Simulation summary

AgY<sub>2</sub>Ge (space group Amm2) by r²SCAN => mean Bader effective charge Q<sub>B</sub> of Y 1.67 e, mean Bader effective charge Q<sub>B</sub> of Ag -1.55 e, mean Bader effective charge Q<sub>B</sub> of Ge -1.78 e
Ni<sub>19</sub>Lu<sub>5</sub>B<sub>6</sub> (space group P6/mmm) by r²SCAN => interband imaginary permittivity ε″ at 0.5 eV 85, interband imaginary permittivity ε″ at 0.75 eV 57, interband imaginary permittivity ε″ at 1 eV 46, interband imaginary permittivity ε″ at 1.25 eV 32, interband imaginary permittivity ε″ at 1.5 eV 26, interband imaginary permittivity ε″ at 2 eV 21
CuIn4SbS8 (space group R3m) by r²SCAN => real part of the dielectric function at 633 nm 11, imaginary part of the dielectric constant at a wavelength of 633 nm 3.3
ZnCuBaSi<sub>2</sub> (space group I-4m2) by r²SCAN => interband imaginary permittivity ε″ at 0.5 eV 30, interband imaginary permittivity ε″ at 0.75 eV 18, interband imaginary permittivity ε″ at 1 eV 7.7, interband imaginary permittivity ε″ at 1.25 eV 8.8, interband imaginary permittivity ε″ at 1.5 eV 13, interband imaginary permittivity ε″ at 2 eV 13
GaRh<sub>4</sub>Sr<sub>2</sub>Sb<sub>3</sub> (space group P-4m2) by r²SCAN => Sr 4d partial density of states at the Fermi level per eV per Sr atom 0.53, Rh 4d partial density of states at the Fermi level per eV per Rh atom 0.75, Ga 4s partial density of states at the Fermi level per eV per Ga atom 0.057, Ga 4p partial density of states at the Fermi level per eV per Ga atom 0.59, Sb 5s partial density of states at the Fermi level per eV per Sb atom 0.034, Sb 5p partial density of states at the Fermi level per eV per Sb atom 0.50
Zn<sub>2</sub>LiNa<sub>3</sub>H<sub>8</sub> (space group P-3m1) by r²SCAN => in-plane (ab) electron effective mass 0.55 m₀, electron mass parallel to the c-axis 0.62 m₀
Bi<sub>3</sub>GaIn<sub>12</sub> (space group P4/mmm) by r²SCAN => reflectance at a wavelength of 450 nm 82 %, reflectance at a wavelength of 550 nm 80 %, reflectance at a wavelength of 633 nm 82 %, reflectance at a wavelength of 650 nm 83 %
Ir<sub>2</sub>Fe (space group C2/m) by r²SCAN => elastic constant C<sub>46</sub> 11.8 GPa
Ca2AuZn3 (space group Fmmm) by r²SCAN => E<sub>f</sub> -0.46 eV atom⁻¹
PdB<sub>2</sub>S<sub>4</sub>O<sub>16</sub> (space group P-1) by HSE06 => calculated band gap E<sub>g</sub> 3.67 eV
Ru<sub>2</sub>Sr<sub>2</sub>O<sub>7</sub> (space group Fd-3m) by r²SCAN (remark: metallic, and in good metals electrons carry most of the heat) => Pugh's ductility index (B/G) 1.87, longitudinal sound velocity 6.98 km/s, shear sound velocity 3.90 km/s, average elastic wave velocity v<sub>m</sub> 4.34 km/s, Θ<sub>D</sub> 551 K, lower limit of lattice thermal conductivity 1.5 W m⁻¹ K⁻¹
WCuBa<sub>2</sub>O<sub>6</sub> (space group I4/mmm) by r²SCAN => shear modulus of elasticity 64.1 GPa, elastic modulus 165 GPa, Poisson ratio 0.29, ρ 7.61 g/cc, K 120 GPa, A<sub>U</sub> 0.62
TiHf<sub>2</sub>ScP<sub>4</sub> (space group P2/m) by r²SCAN => band center ε_3p − E<sub>F</sub> of occupied P states -4.07 eV
Y3AsO6 (space group Cmc21) by r²SCAN => mean atomic volume 14.2 Å^3/atom
Ir<sub>2</sub>Sm<sub>3</sub>Si<sub>2</sub> (space group Cmcm) by r²SCAN (remark: 4f levels left out) => calculated band gap E<sub>g</sub> 0.00 eV
IrPtMg<sub>2</sub>O<sub>8</sub> (space group Cmmm) by r²SCAN => maximum ρλ over the transport axes 79.4 ×10⁻¹⁶ Ω m²